Simulation summary

At the HSE06 level, RuCo$_{2}$NiAl$_{2}$ (P3m1) (external pressure of 2.5 GPa) shows a volume of 12.1 Å³/atom.